Simulation summary

According to r2SCAN meta-GGA, ZrTa3Ge2 [I4mm, no. 107] has a resistivity times mean free path, ρλ (along c) of 43.51 10⁻¹⁶ Ω m². According to r2SCAN meta-GGA, MgZr2C [R-3m] has a resistivity times mean free path, ρλ (along c) of 41.74 10⁻¹⁶ Ω m². According to DFT (PBEsol), Hf2Sn [I4/mcm, no. 140] (on the lattice of Hf2Ge) has a resistivity times mean free path, ρλ (along c) of 14.28 10⁻¹⁶ Ω m². At the DFT (PBEsol) level, Mg5Ni [P4/mmm] shows a resistivity times mean free path, ρλ (along c) of 10.98 10⁻¹⁶ Ω m². At the r2SCAN meta-GGA level, TaTiSi2As2 [P4mm] (on the lattice of TaVSi2As2) shows a resistivity times mean free path, ρλ (along c) of 53.31 10⁻¹⁶ Ω m². At the r2SCAN meta-GGA level, W3Rh2Pt [P3m1] shows a resistivity times mean free path, ρλ (along c) of 18.62 10⁻¹⁶ Ω m². According to r2SCAN meta-GGA, Ti2B [R3m, no. 160] has a resistivity times mean free path, ρλ (along c) of 42.47 10⁻¹⁶ Ω m². At the DFT (PBEsol) level, Y2Pt2Te [P-6m2, no. 187] (remark: doubtful: two programs disagree under PBEsol) shows a resistivity times mean free path, ρλ (along c) of 22.58 10⁻¹⁶ Ω m². According to r2SCAN meta-GGA, La2Cu [I4/mcm] (remark: doubtful: two programs disagree under PBEsol) has a resistivity times mean free path, ρλ (along c) of 13.39 10⁻¹⁶ Ω m². At the DFT (PBEsol) level, Pt4GaSn [P4/mmm, no. 123] shows a resistivity times mean free path, ρλ (along c) of 8.896 10⁻¹⁶ Ω m² and a Poisson's ratio (Hill average) of 0.403. According to DFT (PBEsol), La2InCuSi2 [P-6m2, no. 187] (remark: doubtful: two programs disagree under PBEsol) has a resistivity times mean free path, ρλ (along c) of 51.72 10⁻¹⁶ Ω m². At the r2SCAN meta-GGA level, Hf4MoPd [P4/mmm, no. 123] shows a resistivity times mean free path, ρλ (along c) of 16.52 10⁻¹⁶ Ω m². At the DFT (PBEsol) level, ZrTiZn [P4/nmm, no. 129] (on the lattice of ZrTiCu) shows a resistivity times mean free path, ρλ (along c) of 18.55 10⁻¹⁶ Ω m². According to r2SCAN meta-GGA, La2RuLi3 [R-3m, no. 166] (on the lattice of La2RuZn3) has a resistivity times mean free path, ρλ (along c) of 19.34 10⁻¹⁶ Ω m². According to r2SCAN meta-GGA, ScBC [P6_3/mmc, no. 194] has a resistivity times mean free path, ρλ (along c) of 16.78 10⁻¹⁶ Ω m². At the r2SCAN meta-GGA level, BaScCu2Ge2 [P-3m1, no. 164] (on the lattice of BaYCu2Ge2) shows a resistivity times mean free path, ρλ (along c) of 32.36 10⁻¹⁶ Ω m².